First-principles data

transition-state theory on ωB97M-V//r2SCAN+rVV10 predicts that H2O adsorbed on a full inhibitor layer of iodoethane (bound by EtI → C2H5* + I*; 1.7 per nm²) on OH-terminated amorphous HfO$_2$ (6.7 OH nm⁻²) (slab cell with a surface area of 1.19 nm²) (remark: r2SCAN+rVV10 missed its lab check on layers' densities and losses; one patch of a glass that a learned potential made) has a Arrhenius activation energy of molecular desorption (250 °C) of 0.70 eV, a log10 of the rate constant of molecular desorption in s⁻¹ (150 °C) of 7.8, a log10 of the rate constant of molecular desorption in s⁻¹ (250 °C) of 9.4, a log10 of the rate constant of molecular desorption in s⁻¹ (350 °C) of 10.5 and a log10 of the rate constant of molecular desorption in s⁻¹ (450 °C) of 11.2.
transition-state theory on r2SCAN+rVV10 gives tetrakis(dimethylamido)hafnium adsorbed on a full inhibitor layer of aniline (bound by aniline → C6H6N* + ½ H2; 2.7 per nm²), less one molecule per cell, on bare W(110) slab (slab cell with a surface area of 1.48 nm²) (remark: not checked against measurements; with estimated vibrations) a Arrhenius activation energy of molecular desorption (250 °C) of 0.96 eV, a log10 of the prefactor of molecular desorption in s⁻¹ (250 °C) of 19.1, a log10 of the rate constant of molecular desorption in s⁻¹ (150 °C) of 7.6, a log10 of the rate constant of molecular desorption in s⁻¹ (250 °C) of 9.8 and a log10 of the rate constant of molecular desorption in s⁻¹ (350 °C) of 11.3.